Computed values

| Crystal | System | Theory | Remark | Result |
|---|---|---|---|---|
| F diffusion along the coincidence interface of Ir(111) with Ta-terminated WC-type TaN(0001) | 16:13 coincidence cell, rotation angle 13.9°, TaN strained by 2.7% and 2.7% | r²SCAN | this method missed its lab check; an idealized interface | energy of the substitutional F above the most stable state of F there 1.54 eV; energy of the interstitial F above the most stable state of F there 0.00 eV |
| F diffusion in bulk fcc Cu | - | PBEsol | the same calculation in r2SCAN missed its lab check | energy of the substitutional F above the most stable state of F there 0.00 eV; energy of the pair of substitutional F and a vacancy on Cu sites above the most stable state of F there 0.59 eV; energy of the interstitial F above the most stable state of F there 1.00 eV |
| fluorine diffusion in the Mo lattice | - | r²SCAN | this method missed its lab check | energy of the substitutional F above the most stable state of F there 0.00 eV; energy of the interstitial F above the most stable state of F there 0.35 eV |